Computed values

We ran ωB97M-V//ωB97X-D3(BJ) on the gas-phase dissociation Li(allyl)⁺ → Li⁺ + allyl (remark: not checked against measurements) and found that its ΔE_diss(0 K) is 1.09 eV.
When the gas-phase dissociation Al(nPr)Cl2⁺ → AlCl2⁺ + nPr is calculated with ωB97M-V//ωB97X-D3(BJ) (remark: not checked against measurements), the ΔE_diss(0 K) is 1.85 eV.
When BClI₂⁻(g) → BClI⁻(g) + I(g) is calculated with ωB97M-V//ωB97X-D3(BJ) (remark: not checked against measurements), the ΔE_diss(0 K) is 2.61 eV.
When the gas-phase dissociation TaMeCl4⁺ → TaCl4⁺ + CH3 is calculated with ωB97M-V//ωB97X-D3(BJ) (remark: not checked against measurements), the ΔE_diss(0 K) is 0.41 eV.
When the gas-phase I-loss channel [SiCl₂BrI]⁺ → [SiCl₂Br]⁺ + I is calculated with ωB97M-V//ωB97X-D3(BJ) (remark: not checked against measurements), the ΔE_diss(0 K) is 0.93 eV.
We ran ωB97M-V//ωB97X-D3(BJ) on the gas-phase dissociation SiMe3Br⁻ (in loosely held pieces) → SiMe3⁻ + Br (remark: not checked against measurements; the ion is at best metastable) and found that its ΔE_diss(0 K) is 2.75 eV.
We ran ωB97M-V//ωB97X-D3(BJ) on the gas-phase dissociation Mo(cod)(CO)⁺ → Mo(CO) + cod⁺ (cod: 1,5-cyclooctadiene) (remark: not checked against measurements; the double hybrid and the other functionals disagree) and found that its ΔE_diss(0 K) is 5.49 eV.
When GaF₂I⁻(g) → GaFI⁻(g) + F(g) is calculated with ωB97M-V//ωB97X-D3(BJ) (remark: not checked against measurements), the ΔE_diss(0 K) is 3.87 eV.
When the gas-phase dissociation C5F12⁺ → n-C3F7⁺ + C2F5 (parent molecule: perfluoropentane) is calculated with ωB97M-V//ωB97X-D3(BJ) (remark: not checked against measurements), the ΔE_diss(0 K) is 0.93 eV.
We ran ωB97M-V//ωB97X-D3(BJ) on the gas-phase dissociation RhCp(CNMe)⁻ → Rh(CNMe)⁻ + Cp (CNMe: methyl isocyanide) (remark: not checked against measurements) and found that its ΔE_diss(0 K) is 3.54 eV.
When the gas-phase dissociation SnEtCl3⁺ → SnEtCl2⁺ + Cl is calculated with ωB97M-V//ωB97X-D3(BJ) (remark: not checked against measurements), the ΔE_diss(0 K) is 1.56 eV.
When anion dissociation (AlI₂⁻ → AlI + I⁻, gas phase) is calculated with ωB97M-V//ωB97X-D3(BJ) (remark: not checked against measurements), the ΔE_diss(0 K) is 1.28 eV.
When the gas-phase dissociation MoCl3(OtBu)⁻ → MoCl2(OtBu)⁻ + Cl is calculated with ωB97M-V//ωB97X-D3(BJ) (remark: not checked against measurements), the ΔE_diss(0 K) is 4.06 eV.
We ran ωB97M-V//ωB97X-D3(BJ) on the gas-phase dissociation MoPhCl5⁺ (rearranged) → MoCl5 + Ph⁺ (remark: not checked against measurements) and found that its ΔE_diss(0 K) is 2.46 eV.
We ran ωB97M-V//ωB97X-D3(BJ) on the gas-phase dissociation GaH2(OMe)⁻ → GaH(OMe)⁻ + H (remark: not checked against measurements) and found that its ΔE_diss(0 K) is 2.03 eV.
When the gas-phase dissociation InCl3(PH3)⁺ (in loosely held pieces) → InCl2(PH3)⁺ + Cl is calculated with ωB97M-V//ωB97X-D3(BJ) (remark: not checked against measurements; DFT may falsely share the charge between the ion's pieces), the ΔE_diss(0 K) is 1.25 eV.
We ran ωB97M-V//ωB97X-D3(BJ) on the gas-phase dissociation InMe3(thf)⁺ → InMe3 + THF⁺ (thf: tetrahydrofuran) (remark: not checked against measurements) and found that its ΔE_diss(0 K) is 2.53 eV.
We ran ωB97M-V//ωB97X-D3(BJ) on the gas-phase dissociation CFClI2⁺ (rearranged) → CFClI⁺ + I (remark: not checked against measurements) and found that its ΔE_diss(0 K) is 0.26 eV.
We ran ωB97M-V//ωB97X-D3(BJ) on the gas-phase dissociation ZrMeF2⁺ → ZrMeF + F⁺ (remark: not checked against measurements; a ground state's spin is unsure) and found that its ΔE_diss(0 K) is 17.15 eV.
When CuO₂⁺(g) dissociating from its rearranged geometry to CuO(g) and O⁺(g) is calculated with ωB97M-V//ωB97X-D3(BJ) (remark: not checked against measurements; unsure, as CCSD(T) disagrees; the double hybrid and the other functionals disagree), the ΔE_diss(0 K) is 6.07 eV.
When IrHCl₂⁻(g) → IrHCl⁻(g) + Cl(g) is calculated with ωB97M-V//ωB97X-D3(BJ) (remark: not checked against measurements), the ΔE_diss(0 K) is 3.98 eV.
We ran ωB97M-V//ωB97X-D3(BJ) on anion dissociation (ZrCl₂I⁻ → ZrCl₂ + I⁻, gas phase) (remark: not checked against measurements; a ground state's spin is unsure) and found that its ΔE_diss(0 K) is 2.36 eV.
When the decomposition of gaseous GaCl₂(PH₃)⁻ (loosely associated fragments) into neutral GaCl(PH₃) and the Cl⁻ anion is calculated with ωB97M-V//ωB97X-D3(BJ) (remark: not checked against measurements), the ΔE_diss(0 K) is 1.51 eV.
We ran ωB97M-V//ωB97X-D3(BJ) on the gas-phase dissociation W(CF3)F5⁻ → WF5⁻ + CF3 (remark: not checked against measurements) and found that its ΔE_diss(0 K) is 3.19 eV.